Calculated properties

1. wurtzite zinc oxide (space group No. 186), (Sn(Zn) + Si(Zn)) complex, charge state +2, Cs symmetry: PBEsol at r2SCAN's lattice average distance between the defect Si atom and 4 neighboring O atoms 1.668 Å
2. hexagonal La2O3 (space group P-3m1), Si on La's site next to a vacancy of O, charge +2, at a 6-fold site of O, C1 but nearly Cs symmetry: r2SCAN meta-GGA average distance between the defect Si atom and 4 neighboring O atoms 1.659 Å, net integrated spin magnetization 1 μB
3. baddeleyite (zirconia), (Si(Zr) + Ge(Zr)) complex, C1 geometry, q = -2: PBEsol at r2SCAN's lattice (remark: the structure may be metastable in r2SCAN) average distance between the defect Si atom and 4 neighboring O atoms 1.661 Å
4. cubic yttrium oxide (space group No. 206), (V(O) + Si(Y)) complex, C1 geometry, q = +2: RPBE at r2SCAN's lattice average distance between the defect Si atom and 4 neighboring O atoms 1.698 Å
5. monoclinic gallium oxide, (Si(Ga) + Mg(Ga)) complex, q = 0, at one 6-coordinate Ga site and one 4-coordinate Ga site, point group C1: PBEsol at r2SCAN's lattice average distance between the defect Si atom and 4 neighboring O atoms 1.658 Å